Simulation summary

When the gas-phase ion-pair formation e⁻ + As(OMe)2 → As(OMe)⁻ + OCH3⁺ (rearranged) + e⁻ is calculated with B2GP-PLYP-D3(BJ)//ωB97X-D3(BJ) (remark: not checked against measurements), the thermochemical threshold energy at 0 K is 9.41 eV.
When Ga dissolved interstitially in amorphous silicon nitride SiN:H with 20% H (q = 0, average of the lowest-energy sites of the cells) is calculated with r²SCAN (remark: this method missed its lab check; the glass is a bond-switching model; the guest binds to a flaw of the glass in some cells), the distance from Ga to its nearest atom is 1.66 Å.